First-principles data

Formula  Symmetry  Functional  Volume [Å³ per atom]
Ca2TeS  P4/mmm  SCAN  28.0
K8Se3S  Pm-3m  PET-OMAD-S (machine-learned potential)  35.7